1. Zr3Se4S2, sheet: GFN1-xTB (tight binding) (remark: doubtful: the cell and its end members may not have kept one structure) alloy formation energy referenced to the corresponding ZrSe2 and ZrS2 sheets -17.74 meV per atom